Formula  Space group  Case  Functional  Remark  Root mean square deviation (RMSD) of atomic positions from the lattice sites [Å]  Greatest principal strain in any simulation cell with respect to the perfect crystal of equal volume, uncertain by ≤2 points [%]
Al3Sc  No. 221  randomly distributed Ni_Al substitutional defects, 4% of Al sites, equivalent to 2.9 per 100 total lattice sites  PBEsol  -  0.06  0.3
Rh  Fm-3m  randomly placed Sn atoms on Rh sites, 5.8 per 100 lattice sites  PBEsol  -  0.05  0.1
Ta  No. 229  randomly distributed Ar_Ta substitutional defects, 6.0 for every 100 atomic sites of the perfect crystal  PBEsol  many defects may have changed form on relaxing  0.21  0.4
Ru  No. 194  randomly distributed Zn_Ru substitutional defects, 6.2 for every 100 atomic sites of the perfect crystal  PBEsol  -  0.03  0.3
TiSi2  No. 70  randomly distributed Mo_Ti substitutional defects, 36% of Ti sites, equivalent to 11.9 per 100 total lattice sites  PBEsol  -  0.03  1.0
Pt2Al3  No. 164  antisite mixing between the sublattices, long-range atomic order 0.00, ordered limit 1, random limit 0  PBEsol  the lattice partly rebuilt itself on relaxing; a cell changed shape, which a film might not allow; not fully relaxed  1.14  4.0
NiSi  No. 62  randomly distributed Ga_Si substitutional defects, 24% of Si sites, equivalent to 12.0 per 100 total lattice sites  PBEsol  a cell changed shape, which a film might not allow  0.10  4.8
NiAl  No. 221  randomly distributed Nb_Al substitutional defects, defect concentration 6% on the Al sublattice, 2.8 per 100 sites overall, FM starting configuration  PBEsol  -  0.04  0.2
W  No. 229  randomly distributed Ti_W substitutional defects, 6.0 for every 100 atomic sites of the perfect crystal  PBEsol  -  0.01  0.1
ZrSi2  No. 63  antisite mixing between the sublattices, long-range atomic order 0.49, ordered limit 1, random limit 0  PBEsol  the lattice partly rebuilt itself on relaxing; a cell changed shape, which a film might not allow; not fully relaxed  0.79  5.8